compound, space group, functional, remark, ΔH_mix relative to Mg5HgO6 (C2/m) and Zn5HgO6 (C2/m) [meV per atom]
Mg2Zn3HgO6, C2, MACE-MPA-0 (machine-learned potential), doubtful: the cell and its end members may not have kept one structure, 1.017